DFT results

compound; system; method; remark; initial-state In 1s binding energy relative to the average for indium in the defect-free film [eV]; In 1s BE shift (initial state only, same atom, defective minus pristine) [eV]
a-InGaZnO (In:Ga:Zn = 5:1:6); "In atom (bonded to 6 O; 3.74 Å from the defect) at an O vacancy holding one H (charge -1; as H on metal; the missing O was bonded to 4 In; nearest metals In at 1.5 Å, In at 2.1 Å, In at 2.2 Å, In at 2.5 Å and Zn at 3.7 Å)"; DFT-r2SCAN; "not checked against measurements; a learned potential made the glass; it may ionize in a larger cell; metals trap two of the electrons, and in HSE06 such forms are almost never as stable as charge +1; without the cell's charged background, about 0.2 eV higher per unit of positive charge; with the core hole its sign may differ"; -0.42; -0.10
a-InGaZnO (In:Ga:Zn = 1:4:1); "In atom (bonded to 5 O; to 6 O without the defect; 3.79 Å from the defect) at an O vacancy (charge +2; the missing O was bonded to 2 Ga and 2 Zn; nearest metals Ga at 2.0 Å, Zn at 2.4 Å, Ga at 2.8 Å, Zn at 2.9 Å and Zn at 3.3 Å)"; DFT-r2SCAN; "not checked against measurements; a learned potential made the glass; without the cell's charged background, about 0.2 eV higher per unit of positive charge; with the core hole its sign may differ"; -0.46; -0.03
amorphous In-Ga-Zn oxide (In:Ga:Zn = 10:1:1); "In atom (with a share of the trapped electrons; neighbours O at 2.17, 2.30, 2.33 and 2.58 Å; nearest metal In at 3.02 Å; 1.56 Å from the defect) at an O vacancy holding one H (charge -1; as H on metal; the missing O was bonded to 2 In and 1 Ga; nearest metals In at 1.6 Å, In at 2.1 Å, Ga at 2.4 Å, Zn at 3.6 Å and In at 3.9 Å)"; DFT-r2SCAN; "not checked against measurements; a learned potential made the glass; it may ionize in a larger cell; metals trap two of the electrons, and in HSE06 such forms are almost never as stable as charge +1; without the cell's charged background, about 0.2 eV higher per unit of positive charge; with the core hole its sign may differ"; 0.50; 0.31
a-InGaZnO (In:Ga:Zn = 1:3:2); "In atom (bonded to 6 O; 3.65 Å from the defect) at an O vacancy (charge 0; the missing O was bonded to 2 Ga and 1 Zn; nearest metals Ga at 1.5 Å, Ga at 1.5 Å, Zn at 2.0 Å, Ga at 2.9 Å and Zn at 3.5 Å)"; DFT-r2SCAN; "not checked against measurements; a learned potential made the glass; with the core hole its sign may differ"; -0.05; 0.02
amorphous In2O3; "In atom (neighbours O at 2.08, 2.19, 2.20, 2.24 and 2.29 Å; H at 1.90 Å; nearest metal In at 3.18 Å; 1.9 Å from the defect) at interstitial H (charge -1; as H on metal; nearest metals In at 1.9 Å, In at 2.0 Å, In at 2.9 Å, In at 3.3 Å and In at 3.4 Å)"; DFT-r2SCAN; "not checked against measurements; a learned potential made the glass; the structure isn't a minimum in HSE06; usually not the lowest form at this charge; without the cell's charged background, about 0.2 eV higher per unit of positive charge; with the core hole its sign may differ"; -0.06; -0.33
a-InGaZnO (In:Ga:Zn = 3:1:1); "In atom (bonded to 5 O; 3.65 Å from the defect) at interstitial H (charge -1; as a hydroxyl; nearest metals In at 2.7 Å, In at 2.7 Å, In at 2.7 Å, In at 2.8 Å and Ga at 3.1 Å)"; DFT-r2SCAN; "not checked against measurements; a learned potential made the glass; metals trap two of the electrons, and in HSE06 such forms are almost never as stable as charge +1; includes a lasting rearrangement of the glass; without the cell's charged background, about 0.2 eV higher per unit of positive charge; with the core hole its sign may differ"; -0.35; -0.60
amorphous In-Zn oxide (In:Zn = 1:3); "In atom (with a share of the trapped electrons; neighbours O at 2.19, 2.24, 2.24 and 2.34 Å; nearest metal Zn at 2.78 Å; 2.46 Å from the defect) at interstitial H (charge -1; as a hydroxyl; nearest metals In at 2.5 Å, Zn at 2.5 Å, Zn at 2.6 Å, Zn at 2.6 Å and Zn at 2.7 Å)"; DFT-r2SCAN; "not checked against measurements; a learned potential made the glass; it may ionize in a larger cell; metals trap two of the electrons, and in HSE06 such forms are almost never as stable as charge +1; includes a lasting rearrangement of the glass; without the cell's charged background, about 0.2 eV higher per unit of positive charge; with the core hole its sign may differ"; 0.26; 0.26
a-InGaZnO (In:Ga:Zn = 2:3:1); "In atom (bonded to 6 O; 2.60 Å from the defect) at an O vacancy (charge +2; the missing O was bonded to 4 In; nearest metals In at 2.2 Å, In at 2.4 Å, In at 2.6 Å, Ga at 2.7 Å and In at 2.8 Å)"; DFT-r2SCAN; "not checked against measurements; a learned potential made the glass; without the cell's charged background, about 0.2 eV higher per unit of positive charge; with the core hole its sign may differ"; -0.04; 0.38
a-InGaZnO (In:Ga:Zn = 2:1:3); "In atom (bonded to 6 O; 2.50 Å from the defect) at interstitial H (charge -1; as a hydroxyl; nearest metals Zn at 2.3 Å, In at 2.5 Å, Zn at 2.6 Å, In at 2.8 Å and In at 2.8 Å)"; DFT-r2SCAN; "not checked against measurements; a learned potential made the glass; it may ionize in a larger cell; metals trap two of the electrons, and in HSE06 such forms are almost never as stable as charge +1; without the cell's charged background, about 0.2 eV higher per unit of positive charge; with the core hole its sign may differ"; -0.09; -0.19
amorphous indium zinc oxide with an atomic In:Zn ratio of 5:1; "In atom (bonded to 6 O; 3.90 Å from the defect) at interstitial H (charge -1; as H on metal; nearest metals In at 1.8 Å, In at 1.9 Å, Zn at 2.2 Å, Zn at 3.5 Å and In at 3.5 Å)"; DFT-r2SCAN; "not checked against measurements; a learned potential made the glass; usually not the lowest form at this charge; without the cell's charged background, about 0.2 eV higher per unit of positive charge; with the core hole its sign may differ"; -0.11; -0.02
amorphous In-Zn oxide (In:Zn = 1:2); "In atom (bonded to 4 O; 3.68 Å from the defect) at an O vacancy holding two H (charge +2; as one H on metal and a hydroxyl; the missing O was bonded to 1 In and 3 Zn; nearest metals Zn at 1.7 Å, In at 1.9 Å, Zn at 2.2 Å, Zn at 2.7 Å and In at 3.3 Å)"; DFT-r2SCAN; "not checked against measurements; a learned potential made the glass; without the cell's charged background, about 0.2 eV higher per unit of positive charge; with the core hole its sign may differ"; 0.23; 0.08
amorphous indium zinc oxide with an atomic In:Zn ratio of 1:1; "In atom (bonded to 5 O; 2.72 Å from the defect) at interstitial H (charge +1; as a hydroxyl; nearest metals Zn at 2.5 Å, Zn at 2.5 Å, Zn at 2.5 Å, In at 2.7 Å and In at 2.8 Å)"; DFT-r2SCAN; "not checked against measurements; a learned potential made the glass; includes a lasting rearrangement of the glass; without the cell's charged background, about 0.2 eV higher per unit of positive charge; with the core hole its sign may differ"; 0.12; 0.12
amorphous indium gallium oxide with an atomic In:Ga ratio of 3:1; "In atom (bonded to 6 O; 3.86 Å from the defect) at an O vacancy with one H 2.3 Å away (charge -1; as H on metal; the missing O was bonded to 3 In; the metals nearest to the vacant site are In at 1.3 Å, In at 2.0 Å, In at 2.5 Å, In at 3.7 Å and In at 3.8 Å)"; DFT-r2SCAN; "not checked against measurements; a learned potential made the glass; the structure isn't a minimum in HSE06; it may ionize in a larger cell; metals trap two of the electrons, and in HSE06 such forms are almost never as stable as charge +1; without the cell's charged background, about 0.2 eV higher per unit of positive charge; with the core hole its sign may differ"; -0.59; -0.06
amorphous indium zinc oxide with an atomic In:Zn ratio of 1:5; "In atom (bonded to 4 O and 1 H; to 5 O without the defect; 2.34 Å from the defect) at an O vacancy holding two H (charge +2; as one H on metal and a hydroxyl; the missing O was bonded to 2 In and 2 Zn; nearest metals Zn at 1.8 Å, In at 2.4 Å, In at 2.4 Å, Zn at 2.8 Å and Zn at 3.6 Å)"; DFT-r2SCAN; "not checked against measurements; a learned potential made the glass; without the cell's charged background, about 0.2 eV higher per unit of positive charge; with the core hole its sign may differ"; 0.52; 0.32
amorphous In-Ga-Zn oxide (In:Ga:Zn = 1:2:1); "In atom (bonded to 5 O; 3.58 Å from the defect) at an O vacancy (charge 0; the missing O was bonded to 1 In and 2 Ga; nearest metals Ga at 1.5 Å, Ga at 1.6 Å, In at 2.3 Å, Zn at 2.9 Å and Zn at 2.9 Å)"; DFT-r2SCAN; "not checked against measurements; a learned potential made the glass; with the core hole its sign may differ"; -0.12; -0.08
amorphous indium zinc oxide with an atomic In:Zn ratio of 2:1; "In atom (bonded to 5 O; to 6 O without the defect; 2.77 Å from the defect) at an O vacancy holding one H (charge +1; as H on metal; the missing O was bonded to 4 In; nearest metals In at 2.1 Å, In at 2.2 Å, In at 2.4 Å, In at 2.8 Å and Zn at 3.7 Å)"; DFT-r2SCAN; "not checked against measurements; a learned potential made the glass; the structure isn't a minimum in HSE06; without the cell's charged background, about 0.2 eV higher per unit of positive charge; with the core hole its sign may differ"; 0.00; -0.02